We ran DFT-PBE on TaNb4P5 (P-6m2) (remark: doubtful: it includes the strain energy of another functional's geometry) and found that its formation enthalpy is -1.03 eV per atom.
When PdPt3SiGe3 (No. 6) is calculated with DFT (LDA) (remark: doubtful: it includes the strain energy of another functional's geometry), the formation enthalpy is -0.56 eV per atom.